| compound | case | functional | remark | ¹⁷O quadrupolar coupling constant C_Q [MHz] |
|---|---|---|---|---|
| amorphous 2:1:1 indium-gallium-zinc oxide | O atom (bonded to 1 In and 2 Ga; 3.59 Å from the defect) at an O vacancy holding two H (charge 0; as two H on metals; the missing O was bonded to 1 In, 1 Ga and 1 Zn; nearest metals Zn at 1.5 Å, Ga at 2.0 Å, In at 2.2 Å, Ga at 2.8 Å and Zn at 3.7 Å) | LAK on r2SCAN geometries | such values missed their lab check; a learned potential made the glass | 5.14 |